{"formula": "uncovered W(100) substrate", "case": "one impact of a neutral 8 eV He atom, incident along the normal, on a line that passes 1.86 Å from W at the top and 1.99 Å from W at the top, slab at 0 K, at the moment of the greatest force on the projectile", "xc": "PBEsol on r²SCAN geometries", "remark": "not checked against measurements; one trajectory, not a mean", "PE vs. resting slab + distant projectile [eV]": 6.11}
{"formula": "uncovered Pt(111) substrate", "case": "one impact of a neutral 4 eV Xe atom, target at 0 K, bombarded at 45° to the normal, line of incidence 0.94 and 1.90 Å from two Pt atoms in the top surface plane, when the incident particle experiences the largest force", "xc": "r2SCAN meta-GGA", "remark": "not checked against measurements; one trajectory, not a mean", "PE vs. resting slab + distant projectile [eV]": 1.14}
{"formula": "(100)-oriented Si slab with a 2×1 reconstruction and every dimer atom singly terminated by Cl", "case": "one impact of a neutral 35 eV Ar atom, incident along the normal, aimed at a point 0.1 Å from the highest Si atom, on a line that passes 0.75 Å from Cl 1.9 Å above the top and 0.10 Å from Si at the top, slab at 0 K, at the moment of the greatest force on the projectile", "xc": "PBEsol on r²SCAN geometries", "remark": "not checked against measurements; one trajectory, not a mean", "PE vs. resting slab + distant projectile [eV]": 13.43}
{"formula": "bare monoclinic HfO2(-111) slab", "case": "one impact of a neutral 25 eV Cl atom, incident along the normal, on a line that passes 0.80 Å from O 1.2 Å below the top and 1.59 Å from Hf 1.2 Å below the top, slab at 0 K, at the moment of the greatest force on the projectile", "xc": "r²SCAN+rVV10 on r²SCAN geometries", "remark": "not checked against measurements; one trajectory, not a mean", "PE vs. resting slab + distant projectile [eV]": 12.38}
{"formula": "uncovered Mo(110) substrate", "case": "one impact of a neutral 5 eV Cl atom, normal incidence, aimed 0.1 Å from the topmost Mo atom, impact parameters 0.10 Å to top-layer Mo and 1.47 Å to Mo lying 2.1 Å below the top, slab temperature 0 K, at maximum force on the projectile", "xc": "r²SCAN+rVV10 on r²SCAN geometries", "remark": "not checked against measurements; one trajectory, not a mean", "PE vs. resting slab + distant projectile [eV]": 3.29}
{"formula": "bare Cu(111)", "case": "one impact of a neutral 15 eV Ar atom, incident along the normal, on a line that passes 0.71 Å from Cu at the top and 1.90 Å from Cu at the top, slab at 0 K, at the moment of the greatest force on the projectile", "xc": "r²SCAN+rVV10 on r²SCAN geometries", "remark": "not checked against measurements; one trajectory, not a mean", "PE vs. resting slab + distant projectile [eV]": 8.72}
{"formula": "rearranged form of amorphous Si3N4 with NH2 and NH", "case": "one impact of a neutral 25 eV Ar atom, incident along the normal, aimed at a point 0.1 Å from the middle of the widest gap between the top atoms, on a line that passes 1.87 Å from H 2.1 Å below the top and 0.54 Å from N 3.1 Å below the top, slab at 0 K, at the moment of the greatest force on the projectile", "xc": "r2SCAN meta-GGA", "remark": "not checked against measurements; one trajectory, not a mean; a learned potential made the glass", "PE vs. resting slab + distant projectile [eV]": 9.30}
{"formula": "bare Ru(0001)", "case": "one impact of a neutral 15 eV Ar atom, incident along the normal, aimed at a point 0.1 Å from the middle of the widest gap between the top atoms, on a line that passes 1.46 Å from Ru at the top and 1.58 Å from Ru at the top, slab at 0 K, at the moment of the greatest force on the projectile", "xc": "r²SCAN+rVV10 on r²SCAN geometries", "remark": "not checked against measurements; one trajectory, not a mean", "PE vs. resting slab + distant projectile [eV]": 10.51}
{"formula": "graphite (0001)", "case": "one impact of a neutral 14 eV Ar atom, target at 0 K, bombarded at 45° to the normal, line of incidence 2.00 and 1.01 Å from two C atoms in the top surface plane, when the incident particle experiences the largest force", "xc": "r²SCAN+rVV10 on r²SCAN geometries", "remark": "not checked against measurements; one trajectory, not a mean", "PE vs. resting slab + distant projectile [eV]": 5.18}
{"formula": "monolayer MoS2", "case": "one impact of a neutral 25 eV Ar atom, incident along the normal, on a line that passes 1.44 Å from S at the top and 1.89 Å from S at the top, slab at 0 K, at the moment of the greatest force on the projectile", "xc": "RPBE on r²SCAN geometries", "remark": "not checked against measurements; one trajectory, not a mean", "PE vs. resting slab + distant projectile [eV]": 10.64}